Calculated properties

| Formula | Symmetry | System | Theory | Remark | Substitutional energy [eV] |
|---|---|---|---|---|---|
| Cu2ZnSiS2Te2 | C2 | point defect Br_{S}, on 1 of 8 sublattice sites | GGA-PBEsol | - | 1.38 |
| Ga4AlP2Sb3 | Cm | point defect N_{P} (next to 1 Al and 3 Ga), on 1 of 6 sublattice sites | HSE06 hybrid DFT | - | 2.01 |
| AgBiF4 | I41md | point defect Sn_{Bi}, on 1 of 4 sublattice sites | DFT-LDA | doubtful | 0.18 |
| MgHfZn2 | Fm-3m | point defect In_{Zn}, on 1 of 16 sublattice sites | PET-OMAD-S (machine-learned potential) | - | 0.48 |
| CsKMgPb | Ama2 | Ba substituting for K, 1 in 8 | MACE-MPA-0+D3(BJ) (machine-learned potential) | - | -0.42 |
| Pt3Se4Te2 | R3 | S substituting for Te (site 2 of 2), 1 in 8 | HSE06+D3(BJ) | doubtful: it includes the strain energy of another functional's geometry | 0.13 |
| B4 magnesium selenide | - | point defect Bi_{Mg}, on 1 of 24 sublattice sites | r2SCAN+D3(BJ) | doubtful: it includes the strain energy of another functional's geometry | 4.02 |
| TaMo3S4Se4 | - | point defect Te_{S} (site 2 of 4) in a sheet, on 1 of 12 sublattice sites | PET-OMAD-S (machine-learned potential) | - | 1.15 |
| Hf2TaS4Se2 | P3m1 | point defect Y_{Ta}, on 1 of 4 sublattice sites | HSE06 hybrid DFT | doubtful: it includes the strain energy of another functional's geometry | -2.90 |
| lutetium stannate | Fd-3m | point defect Y_{Lu}, on 1 of 8 sublattice sites | HSE06 hybrid DFT | doubtful: it includes the strain energy of another functional's geometry | -0.33 |
| HfZrSn | P4/nmm | point defect Pb_{Sn}, on 1 of 8 sublattice sites | WC | doubtful: it includes the strain energy of another functional's geometry | 0.87 |
| PtPd5Ag4 | P4/mmm | point defect Li_{Pd} (site 1 of 3), on 1 of 20 sublattice sites | r2SCAN meta-GGA | - | -0.82 |
| lutetium vanadate | C2/c | point defect Ir_{V}, on 1 of 4 sublattice sites | vdW-DF-cx | doubtful: it includes the strain energy of another functional's geometry | 7.99 |
| BaSiP2O8 | C2/m | point defect Ga_{Si}, on 1 of 4 sublattice sites | r2SCAN meta-GGA | - | 4.66 |
| CaLaAgSi3 | Fmmm | point defect Ga_{Si} (site 1 of 2), on 1 of 12 sublattice sites | r2SCAN meta-GGA | - | -0.04 |
| Ca2Rh2As | P-1 | point defect P_{As}, on 1 of 6 sublattice sites | r2SCAN meta-GGA | - | -0.40 |
| YZnNiGe2 | I-4m2 | point defect La_{Y}, on 1 of 5 sublattice sites | HSE06 hybrid DFT | - | -0.13 |
| Hf3TiO8 | P-43m | point defect P_{O} (3-fold site), on 1 of 16 sublattice sites | TM | doubtful: it includes the strain energy of another functional's geometry | 8.51 |
| CsRb2MgBr5 | Immm | point defect Ba_{Rb}, on 1 of 8 sublattice sites | r2SCAN meta-GGA | doubtful | 0.72 |
| Ti4MnIr | P4/mmm | point defect Ru_{Ir}, on 1 of 4 sublattice sites | r2SCAN meta-GGA | - | 0.51 |
| Ti2TaNbO8 | Cm | point defect N_{O} (site 1 of 8), on 1 of 32 sublattice sites | r2SCAN meta-GGA | - | 2.18 |
| CsCl-type ruthenium monoaluminide | - | point defect Nb_{Al}, on 1 of 16 sublattice sites | SevenNet-0 (machine-learned potential) | - | -0.01 |
| Hf2Ti3N4 | P-3m1 | point defect P_{N} (site 2 of 2), on 1 of 16 sublattice sites | OFR2 | doubtful: it includes the strain energy of another functional's geometry | 3.75 |
| Sn4Ge5Si7 | P3m1 | point defect Pb_{Si} (site 5 of 7), on 1 of 21 sublattice sites | PET-OMAD-S (machine-learned potential) | - | 0.44 |
| Mg2Au3Bi | P4/mmm | point defect Ge_{Bi}, on 1 of 4 sublattice sites | r2SCAN meta-GGA | - | 0.47 |
| PdAu4In2 | Cmmm | point defect Ag_{In}, on 1 of 8 sublattice sites | GGA-PBEsol | - | 0.59 |
| discandium carbide | P-3m1 | point defect Re_{Sc}, on 1 of 18 sublattice sites | r2SCAN meta-GGA | - | 1.33 |
| Hf3ZrSe3Te5 | P3m1 | Cl substituting for Te (site 1 of 5), 1 in 20 | optB88-vdW | doubtful: it includes the strain energy of another functional's geometry | -1.32 |
| 6R-calcium disilicide | R-3m | point defect Na_{Ca}, on 1 of 8 sublattice sites | optB88-vdW | doubtful: it includes the strain energy of another functional's geometry | 1.24 |
| Sc2Rh5B2Ge | P4/mbm | point defect Ta_{Sc}, on 1 of 8 sublattice sites | rev-vdW-DF2 | doubtful: it includes the strain energy of another functional's geometry | 1.82 |
| scandium monoselenide | P-6m2 | point defect S_{Se}, on 1 of 18 sublattice sites | HSE06 hybrid DFT | - | -0.35 |
| Hg3Zn2Te5 | C2 | point defect Cd_{Hg} (site 2 of 2), on 1 of 9 sublattice sites | r2SCAN+SOC | doubtful: it includes the strain energy of another functional's geometry | -0.65 |